{"formula": "cubic Co1 Si1", "sg": "P2_13", "case": "0.2 at.% Si-rich", "xc": "r²SCAN + transition-state theory with r²SCAN vibrations", "remark": "this method missed its lab check on diffusion in compounds; a lower path may exist", "Arrhenius activation energy at 300 °C of the net-transport (not tracer) diffusivity of whole formula units [eV]": 3.33, "log10 of the net-transport (not tracer) diffusivity of whole formula units in cm²/s at 100 °C": -47.0, "log10 of the net-transport (not tracer) diffusivity of whole formula units in cm²/s at 300 °C": -31.3, "log10 of the net-transport (not tracer) diffusivity of whole formula units in cm²/s at 400 °C": -27.0, "prefactor of the net-transport (not tracer) diffusivity of whole formula units [cm²/s]": 0.01, "activation volume of the net-transport (not tracer) diffusivity of whole formula units [atomic volumes]": 0.58}
{"formula": "hexagonal B2 Hf1", "sg": "P6/mmm", "case": "interstitial Ru (Ru_i)", "xc": "PBEsol on r²SCAN geometries", "remark": "not checked against measurements; may not be converged with the cell's size; it pushes an atom of B off its site", "solution energy (against bulk Ru) [eV]": 9.80}
{"formula": "amorphous In-Ga oxide (In:Ga = 3:1)", "case": "In atom (bonded to 5 O at 2.08 to 2.29 Å), defect-free, quenched sample 1", "xc": "r²SCAN with semicore states", "remark": "such values missed their lab check, which had only other elements; a learned potential made the glass", "quadrupole coupling C_Q of ¹¹⁵In [MHz]": -154}
{"formula": "rutile TiO2/SiO2 (110) superlattice", "case": "3 and 1 cation planes in turn, stress-free, space group Pmma, the ideal rutile cell's axes a ≤ b", "xc": "DFT-PBEsol", "remark": "not checked against measurements; functionals give different space groups", "lattice constant a [Å]": 4.535, "lattice constant b [Å]": 4.535, "lattice constant c [Å]": 2.861, "volume per formula unit [Å³]": 29.41, "largest deviation of a cell angle from 90° [degrees]": 0.5}